AlH<sub>3</sub> in Pnnm was studied in r2SCAN, where its ratio of bulk modulus to shear modulus equals 1.46, its v<sub>l</sub> equals 8.28 km s⁻¹, its shear sound velocity equals 4.96 km s⁻¹, its average sound velocity equals 5.48 km s⁻¹, its Θ<sub>D</sub> equals 772 K and its minimum lattice thermal conductivity equals 2.3 W m⁻¹ K⁻¹.
Within r2SCAN, KPt<sub>2</sub>S<sub>3</sub> in R-3m is found to have a ratio of bulk modulus to shear modulus of 2.12, a v<sub>l</sub> of 3.10 km s⁻¹, a shear sound velocity of 1.67 km s⁻¹, an average sound velocity of 1.86 km s⁻¹, a Θ<sub>D</sub> of 194 K and a minimum lattice thermal conductivity of 0.44 W m⁻¹ K⁻¹.